First-principles data

crystal	symmetry	functional	electron density of states mass [m_e]	effective density of conduction states at 300 K [per cm³]	distance to the next conduction band [eV]	hole mass [m_e]	hole density of states mass [m_e]	effective density of valence states at 300 K [per cm³]
TbPr2Na3Te6	C2/m, No. 12	r2SCAN+rVV10	1.2	3.2e+19	0.27	0.63	1.2	3.1e+19